We ran transition-state theory on PBEsol with r2SCAN+rVV10's prefactor on a single Ru adatom on one layer of pseudomorphic Ir on Ru(0001) (remark: not checked against measurements; functionals disagree on its spin; the added element's arrangement is assumed) and found that its per-path rate constant for hopping in the lowest-barrier direction at 25 °C is 1.1e+06 s⁻¹, its per-path rate constant for hopping in the lowest-barrier direction at 100 °C is 2.1e+07 s⁻¹, its per-path rate constant for hopping in the lowest-barrier direction at 250 °C is 5.8e+08 s⁻¹ and its per-path rate constant for hopping in the lowest-barrier direction at 400 °C is 3.7e+09 s⁻¹.
When a single adatom of Mo on Co(0001) with one quarter of its top-layer sites taken by Al is calculated with transition-state theory on r2SCAN+rVV10 with RPBE's prefactor (remark: not checked against measurements; the added element's arrangement is assumed), the per-path rate constant for hopping in the lowest-barrier direction at 25 °C is 0.91 s⁻¹, the per-path rate constant for hopping in the lowest-barrier direction at 100 °C is 300 s⁻¹, the per-path rate constant for hopping in the lowest-barrier direction at 250 °C is 230000 s⁻¹ and the per-path rate constant for hopping in the lowest-barrier direction at 400 °C is 9e+06 s⁻¹.
When a single Cu adatom on Pd(110) is calculated with transition-state theory on r2SCAN+rVV10 with PBEsol's prefactor (remark: this method missed its lab check on barriers; the slab's magnetism may be an artefact), the per-path rate constant for hopping in the lowest-barrier direction at 25 °C is 550000 s⁻¹, the per-path rate constant for hopping in the lowest-barrier direction at 100 °C is 1.2e+07 s⁻¹, the per-path rate constant for hopping in the lowest-barrier direction at 250 °C is 4.1e+08 s⁻¹ and the per-path rate constant for hopping in the lowest-barrier direction at 400 °C is 2.9e+09 s⁻¹.
When a single adatom of Co on Cu(111) with one quarter of its top-layer sites taken by In is calculated with transition-state theory on PBEsol with r2SCAN+rVV10's prefactor (remark: not checked against measurements; the added element's arrangement is assumed), the per-path rate constant for hopping in the lowest-barrier direction at 25 °C is 570 s⁻¹, the per-path rate constant for hopping in the lowest-barrier direction at 100 °C is 52000 s⁻¹, the per-path rate constant for hopping in the lowest-barrier direction at 250 °C is 8.8e+06 s⁻¹ and the per-path rate constant for hopping in the lowest-barrier direction at 400 °C is 1.5e+08 s⁻¹.
We ran transition-state theory on RPBE with r2SCAN+rVV10's prefactor on a single ruthenium atom on the (111) face of platinum (remark: the same calculation in r2SCAN+rVV10 missed its lab check on barriers) and found that its per-path rate constant for hopping in the lowest-barrier direction at 25 °C is 2e+08 s⁻¹, its per-path rate constant for hopping in the lowest-barrier direction at 100 °C is 1.4e+09 s⁻¹, its per-path rate constant for hopping in the lowest-barrier direction at 250 °C is 1.2e+10 s⁻¹ and its per-path rate constant for hopping in the lowest-barrier direction at 400 °C is 4.1e+10 s⁻¹.
When W adatom (single) on W(110), top layer W_3Al in composition is calculated with transition-state theory on r2SCAN+rVV10 (remark: not checked against measurements; the added element's arrangement is assumed), the per-path rate constant for hopping in the lowest-barrier direction at 25 °C is 8.5e-19 s⁻¹, the per-path rate constant for hopping in the lowest-barrier direction at 100 °C is 1.1e-12 s⁻¹, the per-path rate constant for hopping in the lowest-barrier direction at 250 °C is 1e-05 s⁻¹ and the per-path rate constant for hopping in the lowest-barrier direction at 400 °C is 0.074 s⁻¹.
We ran transition-state theory on RPBE with r2SCAN+rVV10's prefactor on a single chromium adatom on a bare TiN(100) surface (remark: the same calculation in r2SCAN+rVV10 missed its lab check on barriers; the program warned about an electronic state) and found that its per-path rate constant for hopping in the lowest-barrier direction at 25 °C is 4.2e+06 s⁻¹, its per-path rate constant for hopping in the lowest-barrier direction at 100 °C is 6.1e+07 s⁻¹, its per-path rate constant for hopping in the lowest-barrier direction at 250 °C is 1.3e+09 s⁻¹ and its per-path rate constant for hopping in the lowest-barrier direction at 400 °C is 7.2e+09 s⁻¹.
When a single fluorine atom on the (111) face of nickel is calculated with transition-state theory on RPBE (remark: the same calculation in r2SCAN+rVV10 missed its lab check on barriers), the per-path rate constant for hopping in the lowest-barrier direction at 25 °C is 4.9e+10 s⁻¹ and the per-path rate constant for hopping in the lowest-barrier direction at 100 °C is 1.2e+11 s⁻¹.
When a single H adatom on bare tetragonal W2N(001), of the β-Mo2N type is calculated with transition-state theory on RPBE with rev-vdW-DF2's prefactor (remark: the same calculation in r2SCAN+rVV10 missed its lab check on barriers; the surface is metastable, as it has a lower form), the per-path rate constant for hopping in the lowest-barrier direction at 25 °C is 3.1e+06 s⁻¹, the per-path rate constant for hopping in the lowest-barrier direction at 100 °C is 6.6e+07 s⁻¹, the per-path rate constant for hopping in the lowest-barrier direction at 250 °C is 2.2e+09 s⁻¹ and the per-path rate constant for hopping in the lowest-barrier direction at 400 °C is 1.6e+10 s⁻¹.
We ran transition-state theory on r2SCAN+rVV10 on a single adatom of Ru on Ta(110) with one quarter of its top-layer sites taken by Ga (remark: not checked against measurements; the added element's arrangement is assumed) and found that its per-path rate constant for hopping in the lowest-barrier direction at 25 °C is 2e-09 s⁻¹, its per-path rate constant for hopping in the lowest-barrier direction at 100 °C is 3.7e-05 s⁻¹, its per-path rate constant for hopping in the lowest-barrier direction at 250 °C is 2.8 s⁻¹ and its per-path rate constant for hopping in the lowest-barrier direction at 400 °C is 1400 s⁻¹.
When isolated Ru_ad on Rh(111) with a 1/4 ML I adlayer is calculated with transition-state theory on RPBE (remark: not checked against measurements; the adatom is metastable, as it's lower once it enters or rearranges the surface; functionals disagree on its spin; the added element's arrangement is assumed; the prefactor is assumed, and may be tenfold off), the per-path rate constant for hopping in the lowest-barrier direction at 25 °C is 2.2e+06 s⁻¹, the per-path rate constant for hopping in the lowest-barrier direction at 100 °C is 5.4e+07 s⁻¹, the per-path rate constant for hopping in the lowest-barrier direction at 250 °C is 2.3e+09 s⁻¹ and the per-path rate constant for hopping in the lowest-barrier direction at 400 °C is 1.9e+10 s⁻¹.
When a single W_ad on Si(111) with all top-layer Si atoms singly Cl-terminated is calculated with transition-state theory on HSE06//r2SCAN+rVV10 with r2SCAN+rVV10's prefactor (remark: the same calculation in r2SCAN+rVV10 missed its lab check on barriers; assumes that the spin changes freely along the path), the per-path rate constant for hopping in the lowest-barrier direction at 25 °C is 5.6e-21 s⁻¹, the per-path rate constant for hopping in the lowest-barrier direction at 100 °C is 2.3e-14 s⁻¹, the per-path rate constant for hopping in the lowest-barrier direction at 250 °C is 8.4e-07 s⁻¹ and the per-path rate constant for hopping in the lowest-barrier direction at 400 °C is 0.013 s⁻¹.
We ran transition-state theory on PBEsol with r2SCAN+rVV10's prefactor on a single H adatom on bare GaN(10-10) (remark: the same calculation in r2SCAN+rVV10 missed its lab check on barriers) and found that its per-path rate constant for hopping in the lowest-barrier direction at 25 °C is 1.7e-18 s⁻¹, its per-path rate constant for hopping in the lowest-barrier direction at 100 °C is 3e-12 s⁻¹, its per-path rate constant for hopping in the lowest-barrier direction at 250 °C is 4.3e-05 s⁻¹ and its per-path rate constant for hopping in the lowest-barrier direction at 400 °C is 0.42 s⁻¹.
When a single titanium atom on the (111) face of aluminum is calculated with transition-state theory on RPBE with r2SCAN+rVV10's prefactor (remark: the same calculation in r2SCAN+rVV10 missed its lab check on barriers), the per-path rate constant for hopping in the lowest-barrier direction at 25 °C is 8.6e+09 s⁻¹, the per-path rate constant for hopping in the lowest-barrier direction at 100 °C is 2.8e+10 s⁻¹ and the per-path rate constant for hopping in the lowest-barrier direction at 250 °C is 1.1e+11 s⁻¹.
When Ru/1T-SnS$_2$ monolayer (single adatom) is calculated with transition-state theory on PBEsol with r2SCAN+rVV10's prefactor (remark: the same calculation in r2SCAN+rVV10 missed its lab check on barriers; assumes that the spin changes freely along the path; functionals disagree on its spin), the per-path rate constant for hopping in the lowest-barrier direction at 25 °C is 6e-33 s⁻¹, the per-path rate constant for hopping in the lowest-barrier direction at 100 °C is 7.1e-24 s⁻¹, the per-path rate constant for hopping in the lowest-barrier direction at 250 °C is 1.6e-13 s⁻¹ and the per-path rate constant for hopping in the lowest-barrier direction at 400 °C is 8.6e-08 s⁻¹.
We ran transition-state theory on r2SCAN+rVV10 on a lone Ru adatom on two epitaxial W monolayers strained to the in-plane lattice of the underlying Mo(110) (remark: not checked against measurements; the added element's arrangement is assumed) and found that its per-path rate constant for hopping in the lowest-barrier direction at 25 °C is 0.0036 s⁻¹, its per-path rate constant for hopping in the lowest-barrier direction at 100 °C is 3.2 s⁻¹, its per-path rate constant for hopping in the lowest-barrier direction at 250 °C is 7500 s⁻¹ and its per-path rate constant for hopping in the lowest-barrier direction at 400 °C is 550000 s⁻¹.
We ran transition-state theory on r2SCAN+rVV10 on a single Mo adatom on one-layer MoSe$_2$ (remark: this method missed its lab check on barriers; functionals disagree on its spin) and found that its per-path rate constant for hopping in the lowest-barrier direction at 25 °C is 1.1e+10 s⁻¹, its per-path rate constant for hopping in the lowest-barrier direction at 100 °C is 3.1e+10 s⁻¹ and its per-path rate constant for hopping in the lowest-barrier direction at 250 °C is 1.1e+11 s⁻¹.
When an isolated Ta adatom on clean β-Mo$_2$N(001) is calculated with transition-state theory on rev-vdW-DF2 (remark: the same calculation in r2SCAN+rVV10 missed its lab check on barriers; the adatom is metastable, as it's lower once it enters or rearranges the surface), the per-path rate constant for hopping in the lowest-barrier direction at 25 °C is 4.3e-05 s⁻¹, the per-path rate constant for hopping in the lowest-barrier direction at 100 °C is 0.099 s⁻¹, the per-path rate constant for hopping in the lowest-barrier direction at 250 °C is 680 s⁻¹ and the per-path rate constant for hopping in the lowest-barrier direction at 400 °C is 92000 s⁻¹.
We ran transition-state theory on rev-vdW-DF2 with r2SCAN+rVV10's prefactor on an individual aluminum atom on otherwise adsorbate-free NiSi(010) (Pnma indexing, smallest lattice constant b) (remark: the same calculation in r2SCAN+rVV10 missed its lab check on barriers; the thin slab distorts; the surface is metastable, as it has a lower form) and found that its per-path rate constant for hopping in the lowest-barrier direction at 25 °C is 0.69 s⁻¹, its per-path rate constant for hopping in the lowest-barrier direction at 100 °C is 270 s⁻¹, its per-path rate constant for hopping in the lowest-barrier direction at 250 °C is 250000 s⁻¹ and its per-path rate constant for hopping in the lowest-barrier direction at 400 °C is 1.1e+07 s⁻¹.
We ran transition-state theory on PBEsol with r2SCAN+rVV10's prefactor on a single Ir adatom on Ir(111) with Pt in a quarter of its top layer (remark: not checked against measurements; the added element's arrangement is assumed) and found that its per-path rate constant for hopping in the lowest-barrier direction at 25 °C is 0.00075 s⁻¹, its per-path rate constant for hopping in the lowest-barrier direction at 100 °C is 1.0 s⁻¹, its per-path rate constant for hopping in the lowest-barrier direction at 250 °C is 3700 s⁻¹ and its per-path rate constant for hopping in the lowest-barrier direction at 400 °C is 340000 s⁻¹.
We ran transition-state theory on rev-vdW-DF2 with r2SCAN+rVV10's prefactor on a single Cu adatom on bare InAs(110) (remark: the same calculation in r2SCAN+rVV10 missed its lab check on barriers; the adatom is metastable, as it's lower once it enters or rearranges the surface; the prefactor is assumed, and may be tenfold off) and found that its per-path rate constant for hopping in the lowest-barrier direction at 25 °C is 5.3e+08 s⁻¹, its per-path rate constant for hopping in the lowest-barrier direction at 100 °C is 2.7e+09 s⁻¹, its per-path rate constant for hopping in the lowest-barrier direction at 250 °C is 1.7e+10 s⁻¹ and its per-path rate constant for hopping in the lowest-barrier direction at 400 °C is 4.9e+10 s⁻¹.
We ran transition-state theory on HSE06//r2SCAN+rVV10 with r2SCAN+rVV10's prefactor on a single carbon adatom on a bare AlN(10$\bar{1}$0) surface (remark: the same calculation in r2SCAN+rVV10 missed its lab check on barriers) and found that its per-path rate constant for hopping in the lowest-barrier direction at 25 °C is 5.2e-26 s⁻¹, its per-path rate constant for hopping in the lowest-barrier direction at 100 °C is 2.7e-18 s⁻¹, its per-path rate constant for hopping in the lowest-barrier direction at 250 °C is 1.7e-09 s⁻¹ and its per-path rate constant for hopping in the lowest-barrier direction at 400 °C is 0.00013 s⁻¹.
We ran transition-state theory on PBEsol with r2SCAN+rVV10's prefactor on a single copper atom on the (110) face of niobium (remark: the same calculation in r2SCAN+rVV10 missed its lab check on barriers) and found that its per-path rate constant for hopping in the lowest-barrier direction at 25 °C is 2.4e+07 s⁻¹, its per-path rate constant for hopping in the lowest-barrier direction at 100 °C is 2.1e+08 s⁻¹, its per-path rate constant for hopping in the lowest-barrier direction at 250 °C is 2.4e+09 s⁻¹ and its per-path rate constant for hopping in the lowest-barrier direction at 400 °C is 9.5e+09 s⁻¹.
We ran transition-state theory on rev-vdW-DF2 with r2SCAN+rVV10's prefactor on a single copper adatom on a bare GaAs(110) surface (remark: the same calculation in r2SCAN+rVV10 missed its lab check on barriers; the adatom is metastable, as it's lower once it enters or rearranges the surface) and found that its per-path rate constant for hopping in the lowest-barrier direction at 25 °C is 9.2e+10 s⁻¹.